Simulation summary

amorphous oxide with a metal composition of In:Ga:Zn = 2:1:2, In atom (bonded to 5 O; 2.59 Å from the defect) at interstitial H (charge -1; as a hydroxyl; nearest metals In at 2.6 Å, Zn at 2.7 Å, In at 2.7 Å, In at 2.7 Å and In at 2.8 Å)
functional: LAK on r2SCAN geometries
remark: such values missed their lab check, which had only other elements; a learned potential made the glass; it may ionize in a larger cell; metals trap two of the electrons, and in HSE06 such forms are almost never as stable as charge +1; includes a lasting rearrangement of the glass
¹¹⁵In NMR quadrupolar coupling parameter C_Q: -173 MHz

Si(111):H with a single H on every topmost Si atom, F atom (in F2N; bonded to N; one of 2 alike) of reacted NF3 (split into F2N (on Si) and F (on Si)), θ = 0.87 nm⁻²
functional: PBEsol ΔSCF on r2SCAN+rVV10 geometries
remark: other products may be lower; less sure, as electrons probably drifted into a level that the hole pulls down
F 1s core-level binding energy (CLBE, from the surface's pre-adsorption vacuum level, aligned to one measured peak): 690.51 eV

Ga on free-standing divacancy graphene
functional: rev-vdW-DF2 on r2SCAN+rVV10 geometries
remark: not checked against measurements; a trap on the path costs more to leave; leaving the opening costs more
activation energy for penetration of the sheet from the site where it lands: 0.55 eV

W-site Cu in amorphous W64B20N16, arithmetic mean over sites
functional: DFT-r2SCAN
remark: not checked against measurements; a learned potential made the glass; only 2 sites gave a value; sites were chosen for an easy hop of the host's atom
solute–vacancy binding energy for an adjacent W vacancy (positive = attraction): 0.14 eV
migration barrier into a neighboring W vacancy: 0.34 eV
vacancy-hop activation energy relative to W self-diffusion (migration barrier difference minus binding energy): -0.60 eV

the aqueous reaction H2O + GeH(GeH3)2(SiH3) → H2 + Ge(OH)(GeH3)2(SiH3), undissociated molecules at 1 mol/L in pure water, no explicit solvent
functional: LC-ωPBE-D3(BJ)/SMD//B3LYP-D4
remark: checked against only a few measurements
reaction Gibbs energy Δ_rG at 25 °C: 16.3 kJ mol⁻¹

bare WC(0001), ending in W, reaction Ru(EtCp)2 → C14H17Ru* + H* (by C-H scission; Ru(EtCp)2 = bis(ethylcyclopentadienyl)ruthenium) at a full inhibitor layer of aniline (bound by aniline → C6H6N* + ½ H2; 3.4 per nm²), supercell area of 0.88 nm²
functional: optB88-vdW//r2SCAN+rVV10
remark: not checked against measurements; an unconfirmed saddle; other bonds change too
transition-state level, with the zero of energy at the separated reactants: 0.54 eV
TS energy on the inhibited surface relative to that on the uninhibited surface, each at its best site: 2.93 eV

NH3 adsorbed at the Ni-terminated (100) face of δ-Ni2Si, with axes b < a < c
functional: rev-vdW-DF2
shortest interfacial N–Ni bond, adsorbate N to surface Ni: 2.00 angstrom
N–H bond length in the adsorbate: 1.02 angstrom

Al5W in P6322
functional: r2SCAN + defect scattering theory
remark: not checked against measurements; this defect holds the excess only above a site fraction of about 3e-12 at 400 °C; only the initial slope, as a whole at.% may add far less
residual resistivity rise per at.% of W above stoichiometry, dilute limit, excess W replacing Al on the 2b Wyckoff site: 53.5 μΩ-cm

Si–C bond cleavage in the SiC or SiCO cluster model SiF3-CH2SiH3 by OH⁻ in aqueous solution, plus 3 explicit H2O, etchant conc. 1 M, proceeding associatively
functional: ωB97M-V/SMD//B3LYP-D4
remark: this method missed its lab check; no saddle was found, so a constrained structure stands in for it
ΔG at 25 °C from the separated reactants to the first transition state (Si–O bond formation with hydrogen transfer): 35.5 kJ mol⁻¹

β-trisilicon tetranitride, interstitial Ar, each chemical potential set to the energy per atom of the pure element
functional: rev-vdW-DF2 with HSE06 band edges
remark: a lower state may be missing; not checked against measurements
formation energy (E_F = E_g/2): 3.04 eV
favoured charge state with the Fermi energy at the middle of the band gap: 0.00 e

Ta2N (tantalum heminitride) in P-3m1, random distribution of Cl on the N sublattice, N-site fraction 18%, overall site fraction 6.1/100, no phonons, direction-averaged
functional: PBEsol + Kubo-Greenwood
remark: not checked against measurements; many defects may have changed form on relaxing; not fully relaxed
ρ_0: 104 μΩ-cm
concentration-normalised residual resistivity of the defects: 17 μΩ cm per % of sites

NH3 loss from the weakly bound gas-phase complex SnH2(NH3)⁻ to give SnH2⁻
functional: ωB97M-V//ωB97X-D3(BJ)
remark: not checked against measurements
E_diss at 0 K: 0.22 eV

zinc-blende GaAs in F-43m, vacancy of Ga next to interstitial H, charge -1, spin 1/2, about Cs symmetry, nucleus: H with 1 As at 1.51 Å, part of the defect, 2.86 Å from the atom with the most spin
functional: DD-PBE0 on HSE06 geometries
remark: probably depends on the cell's size
¹H Fermi contact coupling: -0.38 MHz
¹H dipolar hyperfine coupling T (A∥ = a_iso + 2T): -1.14 MHz
Voronoi atomic spin population ρ: 0.014 electrons

free-standing HfO2 slab (parent phase: monoclinic P21/c, orientation: (-111), cation layers: 5), after replacement of 2 O with 2 NH per 44 Å² on each of the two surfaces
functional: r2SCAN+rVV10
remark: not checked against measurements; sensitive to the arrangement of H; the k-mesh can miss a band edge
electron affinity measured from the bulk E_C to the mean of the two surface vacuum levels: 1.54 eV

elementary step CH3C(CH)O* + * → CH3C(C)O* + H* on Mo(110)
functional: r2SCAN+rVV10//rev-vdW-DF2
remark: the same calculation in rev-vdW-DF2 missed its lab check
transition-state energy relative to the adsorbed reactant: 0.74 eV

amorphous SiO2 film surface with an areal OH density of 4.1/nm², reaction MoF6 → MoF5* + F* at a full inhibitor layer of acetylacetone (enol) (bound by Hacac → C5H7O2* + H*; 0.7 per nm²), 10 Pa gas pressure, 1.45 nm² cell
functional: transition-state theory on rev-vdW-DF2//r2SCAN+rVV10
remark: not checked against measurements; from a constrained structure, not a true saddle; one patch of a glass that a learned potential made; the slab has a lower form; with estimated vibrations
common logarithm of the forward reaction rate coefficient (per second, from the adsorbed state) at 400 °C: 4.9

Si2ON2 (disilicon dinitride oxide) in Cmc21, interstitial Ti
functional: DFT-r2SCAN
remark: the spin is unsure; a lower state may be missing
μ_Ti in the PAW sphere at defect charge state q = +2: 1.69 μ_B
μ_Ti in the PAW sphere at defect charge state q = +1: 2.16 μ_B
μ_Ti in the PAW sphere at defect charge state q = -1: 1.91 μ_B
μ_Ti in the PAW sphere at defect charge state q = -3: 0.69 μ_B

WSi2 (tungsten silicide) in I4/mmm, random distribution of Ge on the Si sublattice, c = 3.2/100 per lattice site, or 5% relative to Si sites only
functional: DFT-PBEsol
minimum interatomic distance r_min for Ge-Ge pairs: 2.66 angstrom
closest Ge···W contact: 2.62 angstrom
closest Ge···Si contact: 2.61 angstrom
minimum interatomic distance r_min for W-W pairs: 3.18 angstrom
closest W···Si contact: 2.57 angstrom
minimum interatomic distance r_min for Si-Si pairs: 2.57 angstrom

the fcc Rh(111) / 15 atomic planes of N-terminated rock-salt TiN(111) / fcc Rh(111) junction, listed from the bottom up, matched at 9:7:9 surface cells, strained by up to 1.2%, each crystal's close-packed rows turned from the last one's by 19° then 19°, the two leads twinned
functional: LAK + Landauer transport
remark: the same calculation in r2SCAN missed its lab check on sharp joins of pure metals; an idealized interface
Sharvin-corrected specific resistance: 2.67 fΩ m²
mean probability of electron backscattering at the interface: 85.6 %
conductance per area from the Landauer formula: 0.3212 ×10¹⁵ S/m²

Si-Si bond cleavage in Si(SiH3)F2-SiH3 (a cluster model of silicon) by F⁻ in aqueous solution, plus 3 explicit H2O, etchant conc. 1 M, proceeding associatively
functional: ωB97M-V/SMD//B3LYP-D4
remark: this method missed its lab check; no saddle was found, so a constrained structure stands in for it
Gibbs free energy of TS2 (Si–Si bond cleavage) relative to the separated reactants at 25 °C: 42.7 kJ mol⁻¹

electron-impact fragmentation of RuF(OH) gas into the cation Ru(OH)⁺ and the atomic anion F⁻
functional: CCSD(T)//ωB97X-D3(BJ)
remark: not checked against measurements
0 K thermochemical threshold energy: 9.52 eV

wz-AlN:Mg,Si with 8.33% Mg and 8.33% Si as percentages of all cation sites, (0001) growth plane, +3% biaxial strain, disorder represented by a single quasi-random Al40Mg4Si4N48 supercell
functional: DFT-r2SCAN
remark: not checked against measurements
open-circuit longitudinal sound velocity along the c axis: 10.22 km/s

CoSi2/ZnO/CoSi2 stack in short circuit ((0001)-oriented wurtzite film, Si-terminated (111) electrodes), 8-cation-plane slab, CoSi2 of the fluorite type strained in plane to fit the ferroelectric, abrupt interfaces, no domain walls
functional: HSE06 band edges on the r2SCAN+rVV10 line-up
remark: this method missed its lab check; an electrode reconstructed; carriers spilled into the film in r2SCAN+rVV10, so barriers and fields reflect a pinned band edge, not the interface
electron SBH at the interface on the tail side of the polarization vector: -0.66 eV
electron barrier Φ_e at the interface with positive bound polarization charge: 0.25 eV
hole barrier height for polarization directed away from the interface: 3.20 eV
hole barrier height for polarization directed toward the interface: 2.29 eV

vacancy-compensated Cd-doped Pca2₁ HfO2, Cd on 9.38% of cation sites and vacancies on 4.69% of O sites, fully relaxed, single Hf29Cd3O61 SQS
functional: DFT (LDA)
remark: not checked against measurements
bulk modulus (Voigt–Reuss–Hill average): 218 GPa
Hill-averaged shear modulus: 92 GPa

O vacancy in amorphous In–Ga–O with a cation ratio In:Ga of 2:1, 180-atom supercell, sample 8
functional: HISS
remark: a learned potential made the glass; not checked against measurements; the highest saddle's energy is only estimated
minimax barrier for long-range diffusion starting at the lowest-energy site, charge state +2: 1.56 eV

reaction Ru(C2H5)Cp(CO)2* → Ru(CH3CH)Cp(CO)2* + H* on Ru(0001)
functional: harmonic transition-state theory on optB88-vdW//rev-vdW-DF2
remark: the same calculation in rev-vdW-DF2 missed its lab check on barriers
log10 of the forward rate constant in s⁻¹ at 200 °C: 10.8
log10 of the forward rate constant in s⁻¹ at 300 °C: 11.2
log10 of the forward rate constant in s⁻¹ at 400 °C: 11.5
log10(k_rev/s⁻¹) at 300 °C, per site at unit coverages: 6.2
log10 of the fraction of gas-phase collisions with the surface that lead to reaction at 300 °C: 0.0

CCHCHC/Rh(211) adsorption system
functional: optB88-vdW//rev-vdW-DF2
remark: the same calculation in rev-vdW-DF2 missed its lab check
formation energy (reference species: CH4(g), H2(g)): 3.90 eV

low-density non-crystalline InGaZnO4 (mass density 5.53 g/cm³), O atom (neighbours Ga at 1.87 Å (which has 4 O), Zn at 2.02 Å (4 O), In at 2.24 Å (6 O), In at 2.50 Å (5 O); 3.08 Å from the defect) at interstitial H (charge -1; as H on metal; nearest metals Zn at 1.8 Å, In at 1.9 Å, Ga at 2.6 Å, Zn at 2.7 Å and Ga at 3.4 Å)
functional: r2SCAN ΔSCF
remark: not checked against measurements; a learned potential made the glass; usually not the lowest form at this charge; without the cell's charged background, about 0.2 eV higher per unit of positive charge
O 1s XPS binding energy shift vs. the mean over O atoms in the defect-free film: 0.01 eV

gas-phase reaction TiCp(NMe2)3 + H2O → Ti(NMe2)3(OH) + CpH
functional: PBE0-D3(BJ)
remark: not checked against measurements
enthalpy of reaction at 298 K: 3.1 kJ mol⁻¹
reaction entropy ΔS_r (298 K, 1 bar): 60 J/(mol K)

adsorbate-free GaN(11-20), reaction Sc (adatom) + Ga (top layer) → Sc (top layer) + Ga (adatom) (an adatom's exchange into the top layer), surface supercell of 1.14 nm²
functional: transition-state theory on RPBE//r2SCAN+rVV10
remark: not checked against measurements
log k (base 10, s⁻¹) relative to an intermediate as the starting state, T = 700 °C: 12.2
log k (base 10, s⁻¹) relative to an intermediate as the starting state, T = 900 °C: 12.3
log k (base 10, s⁻¹) relative to an intermediate as the starting state, T = 1100 °C: 12.3

4H-carborundum, Co dopant on a C site, at the 2a Wyckoff position with 4 Si nearest neighbours, average distance 1.89 Å
functional: G0W0@r2SCAN + r2SCAN relaxation energies
remark: less sure for a partly filled d or f shell; a charge may not be stable; the host's gap may be too narrow; not converged with the cell's size; not checked against measurements
(+/0) level relative to the valence band maximum: 2.48 eV
acceptor ionization energy (0/-): 2.65 eV

m-HfO2 (P21/c) with 12.5 cat.% Ce clustered on adjacent cation sites, relaxed lattice, Hf28Ce4O64 simulation cell
functional: DFT-r2SCAN
remark: not checked against measurements
orientationally averaged ε_∞: 4.80